First-principles data

crystal & symmetry & case & theory & remark & result \\
\hline
HF on beta-Si$_3$N$_4$ (10-10) having 4.5 NH$_2$/nm² plus 4.5 NH/nm² & - & non-dissociative adsorption, θ = 0.76 nm⁻² & RPA@PBEsol//r2SCAN+rVV10 & not checked against measurements & adsorbate binding energy E$_b$ (more negative = stronger binding) -0.62 eV \\
wurtzite BeO & P6$_3$mc & substitutional Sb on the Be site & DD-RSH-CAM & a charge may not be stable; the host's gap may be too wide & (2−/3−) level relative to the valence band maximum 8.90 eV; (2−/3−) level's depth below the conduction band minimum 2.77 eV \\
reaction Sc(cyclo[CCHCHCHCH])(Me-amd)(Cp)* → Sc(Me-amd)(Cp)* + cyclo[CCHCHCHCH]* on Al/Sc-terminated Al3Sc(111) & - & Me-amd: N,N'-dimethylacetamidinate & harmonic transition-state theory on r2SCAN+rVV10//rev-vdW-DF2 & the same calculation in rev-vdW-DF2 missed its lab check on barriers & lg(k$_{fwd}$/s⁻¹) at 200 °C 6.8; lg(k$_{fwd}$/s⁻¹) at 300 °C 7.7; lg(k$_{fwd}$/s⁻¹) at 400 °C 8.4; log10 of the reverse rate coefficient in s⁻¹ per surface site at 300 °C, for unit coverages of the reacting species 7.9 \\
interstitial hydrogen near the interface between SiO$_2$ and Si(110) & - & on the a-SiO$_2$ side, 5.2 Å from interface 2, bonds: 1 O at charge +1, 1 Si at charge -1 & HSE06 & one site in one model & total spin magnetisation in charge state -1 0.00 μB; nearest-neighbour distance of the H atom (H–Si), q = -1 1.483 angstrom; net atomic charge on the H atom from IAO population analysis, charge state -1 -0.21 e \\